formula	symmetry	theory	remark	result
orthorhombic Zr₂PON	Pmma	r2SCAN+rVV10	-	density 5.62 g/cm3; energy above the convex hull of competing phases 6 meV atom⁻¹; E_coh per atom 6.91 eV/atom
tetragonal MnI₂Cl₈	P4₂/n	r2SCAN+U+rVV10	-	cell volume per atom 30.3 Å3/atom
monoclinic SiAs₂S₅	C2	r2SCAN+rVV10	-	density 2.75 g/cm3; energy above the convex hull of competing phases 66 meV atom⁻¹; E_coh per atom 3.61 eV/atom
triclinic palladium aluminate	P-1	r2SCAN	-	cell volume per atom 10.3 Å3/atom
Li7Mn20O40	Cm	r2SCAN+U	-	ΔV/V_0 on Li insertion (V_0 = volume of the Li-free host) 6.7 %; average voltage for full Li extraction 3.86 V; mean binding energy E_b of the Li atoms 3.86 eV; energy of the fully Li-extracted structure relative to competing phases 67 meV atom⁻¹
rhombohedral Eu₃Hf₃Sb₄	R-3m	r2SCAN	the magnetic order is undecided	net spin moment 0.84 Bohr magnetons per atom
triclinic W₂MoO₇	P1	r2SCAN+U+rVV10	-	density 7.05 g/cm3; energy above the convex hull of competing phases 147 meV atom⁻¹
monoclinic NdRu₂O₅	P2/c	r2SCAN	-	cell volume per atom 14.2 Å3/atom
La3Pd7Ge4	C2/m	r2SCAN	-	bulk modulus B_0 108 GPa
In2AlAsSe3	Cm	r2SCAN+rVV10	-	net spin moment 0.00 Bohr magnetons per atom
monoclinic ordered Cr₂Se₀.₅S₂.₅	C2	r2SCAN+rVV10	-	largest site-resolved magnetic moment 2.79 Bohr magnetons; magnetization 0.80 T; magnetic energy difference ΔE = E_other − E_FM (lowest-energy other order) 20 meV per magnetic atom
(10-11)-oriented hexagonal Ru₂B₃ surface	P6₃/mmc	r2SCAN	-	surface energy γ 2.93 J m-2
cubic Co₁₀SnB₃	Fm-3m	r2SCAN	-	density 8.59 g/cm3; energy above the convex hull of competing phases 81 meV atom⁻¹; E_coh per atom 4.98 eV/atom; DOS at E_F 0.95 per eV per atom
orthorhombic manganese(II) selenite	Pnma	r2SCAN+U	-	calculated band gap 3.73 eV
orthorhombic Ta₃Ru₅	Cmmm	r2SCAN	-	bulk modulus B_0 281 GPa
(20-1)-oriented monoclinic Ge₃MoO₈ surface	C2/m	r2SCAN	-	surface energy γ 1.09 J m-2